First-principles data

InGaSb₂ (001) [P-4m2] [zincblende (100)] on top of YCuS₂ (100) [Pnma]
functional: r2SCAN+rVV10
interface separation energy: 0.431 J/m²
minimum interfacial distance: 2.34 Å
potential step due to the interface dipole: 0.0297 eV

P-3m1 TiSe2(0001) on Cc Cu2GeS3(010)
functional: r2SCAN+rVV10
remark: this method failed a lab check: work of separation
interface separation energy: 0.229 J/m²

Fm-3m Ag(111) on R-3c IrF3(0001)
functional: r2SCAN+rVV10
minimum interfacial distance: 2.35 Å
potential step due to the interface dipole: -2.04 eV

Si (100) [Fd-3m] covered by MgTe (11-20) [P6₃mc]
functional: r2SCAN+rVV10 with HSE06 band edges
valence band offset (MgTe relative to Si): -1.41 eV
conduction band offset (MgTe relative to Si): 0.591 eV

ZrB₁₂ (111) [Fm-3m] on top of Cu (111) [Fm-3m], coincidence cell 2
functional: r2SCAN+rVV10
interface separation energy: 4.10 J/m²
minimum interfacial distance: 2.13 Å
contact potential Vc: 0.497 eV

MgO (100) [Fm-3m] with a CoB (110) [Pnma] overlayer
functional: r2SCAN+rVV10 with HSE06 band edges
remark: this method failed a lab check: a barrier's change between two metals on one substrate
electron Schottky barrier: 4.07 eV
hole Schottky barrier: 2.62 eV

Ag (110) [Fm-3m] on top of Ag₂BaS₂ (10-11) [P-3m1], coincidence cell 3
functional: r2SCAN+rVV10
minimum interfacial distance: 2.61 Å
potential step due to the interface dipole: 0.827 eV

Fm-3m MgS(100) on P21/c La2SiO5(100)
functional: r2SCAN+rVV10
interface separation energy: 0.954 J/m²
minimum interfacial distance: 2.00 Å
potential step due to the interface dipole: 1.63 eV

AgI (110) [F-43m] covered by MoTe₂ (0001) [P6₃/mmc], coincidence cell 3
functional: r2SCAN+rVV10 with HSE06 band edges
valence band offset (MoTe₂ relative to AgI): 0.426 eV
conduction band offset (MoTe₂ relative to AgI): -0.641 eV

HfS₂ (0001) [P-3m1] with a LaRu₂ (111) [Fd-3m] overlayer
functional: r2SCAN+rVV10 with HSE06 band edges
remark: this method failed a lab check: a barrier's change between two metals on one substrate
electron Schottky barrier: 0.226 eV
hole Schottky barrier: 1.62 eV

TlInS₂ (0001) [P6₃/mmc] on top of Zn₂V₂O₇ (110) [C2/m]
functional: r2SCAN+rVV10
interface separation energy: 0.329 J/m²
minimum interfacial distance: 3.03 Å
potential step due to the interface dipole: -0.803 eV

SrAu₂O₄ (100) [I4₁/a] covered by ZnO (10-10) [P6₃mc]
functional: r2SCAN+rVV10 with HSE06 band edges
valence band offset (ZnO relative to SrAu₂O₄): 0.0482 eV
conduction band offset (ZnO relative to SrAu₂O₄): -0.559 eV

InGaO₃ (10-12) [P6₃/mmc] covered by YN (100) [Fm-3m]
functional: r2SCAN+rVV10 with HSE06 band edges
valence band offset (YN relative to InGaO₃): 3.18 eV
conduction band offset (YN relative to InGaO₃): 0.953 eV

Er3Si5 on In2AsP(001)
functional: r²SCAN
interfacial energy per unit area (γ_int): 0.280 J/m²

P41212 SiO2(001) on R-3c AlF3(01-12)
functional: r2SCAN+rVV10 with HSE06 band edges
valence band offset (SiO₂ relative to AlF₃): 2.02 eV
conduction band offset (SiO₂ relative to AlF₃): -1.17 eV

Ba₂ZrS₄ (001) [I4/mmm] covered by CaMoO₄ (001) [I4₁/a]
functional: r2SCAN+rVV10 with HSE06 band edges
valence band offset (CaMoO₄ relative to Ba₂ZrS₄): -3.02 eV
conduction band offset (CaMoO₄ relative to Ba₂ZrS₄): 0.439 eV

Pd (110) [Fm-3m] on top of ScAlN₂ (110) [Pmc2₁] [wurtzite (10-10)]
functional: r2SCAN+rVV10
remark: this method failed a lab check: work of separation
interface separation energy: 2.74 J/m²

Ru (0001) [P6₃/mmc] on top of CdTe (110) [F-43m]
functional: r2SCAN+rVV10
minimum interfacial distance: 2.67 Å
potential step due to the interface dipole: 1.21 eV

MgCu₂ (111) [Fd-3m] on top of TiAlN₂ (110) [P4/mmm] [rock salt (100)]
functional: r2SCAN+rVV10
interface separation energy: 1.77 J/m²
minimum interfacial distance: 2.03 Å
contact potential Vc: 2.01 eV

Cmcm KCuO2(010) on I-42d CuAlSe2(101), fit 2
functional: r2SCAN+rVV10
interface separation energy: 0.148 J/m²
minimum interfacial distance: 3.28 Å
potential step due to the interface dipole: -1.16 eV

Ni (111) [Fm-3m] on top of Sb (0001) [R-3m]
functional: r2SCAN+rVV10
interface separation energy: 1.84 J/m²
minimum interfacial distance: 2.56 Å
contact potential Vc: 0.628 eV

ZrB₂ (11-20) [P6/mmm] on top of BaCu₂O₂ (001) [I4₁/amd], coincidence cell 2
functional: r2SCAN+rVV10
remark: this method failed a lab check: work of separation
interface separation energy: 2.91 J/m²

SrNbO₃ (100) [Pnma] on top of RhSi (110) [P2₁3]
functional: r2SCAN+rVV10
interface separation energy: 2.10 J/m²
minimum interfacial distance: 1.73 Å
contact potential Vc: -2.79 eV

WSe₂/MoTe₂ heterobilayer
functional: r2SCAN+rVV10
Eb: 17.3 meV/Å²
interface spacing: 3.74 Å
interface dipole barrier: 0.0411 eV

P₂O₅ (100) [Pnma] on top of BeS (110) [F-43m]
functional: r2SCAN+rVV10
interface separation energy: 0.448 J/m²
minimum interfacial distance: 1.75 Å
potential step due to the interface dipole: -1.43 eV

ZnFe₂O₄ (111) [Fd-3m] covered by ScAl₃C₃ (0001) [P6₃/mmc]
functional: r2SCAN+rVV10 with HSE06 band edges
valence band offset (ScAl₃C₃ relative to ZnFe₂O₄): 1.47 eV
conduction band offset (ScAl₃C₃ relative to ZnFe₂O₄): -0.687 eV

Mg (0001) [P6₃/mmc] on top of V₃Si (111) [Pm-3n]
functional: r2SCAN+rVV10
interface separation energy: 2.29 J/m²
minimum interfacial distance: 2.74 Å
contact potential Vc: -0.0398 eV

TaN (10-10) [P-62m] on top of AlGaAs₂ (112) [P-4m2] [zincblende (110)]
functional: r2SCAN+rVV10
minimum interfacial distance: 1.89 Å
potential step due to the interface dipole: 0.149 eV

amorphous Si0.8La0.2O1.9 on 4H-SiC
functional: r²SCAN
remark: a learned potential made the glass
dielectric layer mass density: 3.15 g/cm³
ion-clamped dielectric constant of the insulator: 2.52

Ti₂AlN contact to CdSe (0001)
functional: r²SCAN
interfacial energy per unit area (γ_int): -1.25 J/m²

P63/mmc Pt2B(0001) on Fm-3m Pt(111)
functional: r2SCAN+rVV10
interface separation energy: 3.71 J/m²
minimum interfacial distance: 2.87 Å
contact potential Vc: -0.541 eV

Pd (111) in contact with scheelite-structured LiYF₄ (101)
functional: r2SCAN+rVV10 with HSE06 band edges
electron Schottky barrier: 4.89 eV